DFT results

r2SCAN meta-GGA predicts that an O atom (bonded to 1 Ga and 3 Zn; 3.44 Å from the defect) at interstitial H (charge -1; as a hydroxyl; nearest metals Zn at 2.5 Å, Ga at 2.6 Å, Ga at 2.6 Å, Zn at 2.7 Å and Zn at 2.9 Å) in amorphous Ga-Zn-O with Ga:Zn = 1:1 (remark: not checked against measurements; a learned potential made the glass; metals trap two of the electrons; without the cell's charged background, about 0.2 eV higher per unit of positive charge; with the core hole its sign may differ) has a ΔEB(O 1s, initial state) with respect to the pristine-film O average of 0.03 eV and a ΔEB(O 1s, initial state) with respect to the same site in the defect-free cell of -0.52 eV.
r2SCAN meta-GGA gives an O atom (bonded to 2 In and 2 Zn; 3.88 Å from the defect) at interstitial H (charge -1; as a hydroxyl; nearest metals Zn at 2.4 Å, Zn at 2.4 Å, Zn at 2.7 Å, Zn at 2.8 Å and Zn at 2.9 Å) in amorphous In-Zn-O with In:Zn = 1:3 (remark: not checked against measurements; a learned potential made the glass; it may ionize in a larger cell; metals trap two of the electrons, and in HSE06 such forms are almost never as stable as charge +1; includes a lasting rearrangement of the glass; without the cell's charged background, about 0.2 eV higher per unit of positive charge; with the core hole its sign may differ) a ΔEB(O 1s, initial state) with respect to the pristine-film O average of 0.66 eV and a ΔEB(O 1s, initial state) with respect to the same site in the defect-free cell of 0.13 eV.